{"compound": "cubic Ba2YTaO6", "space_group": "Fm-3m", "system": "(110) face, thickness t = 8.9 Å", "method": "DFT-r2SCAN", "surface formation energy [J m⁻²]": 1.50}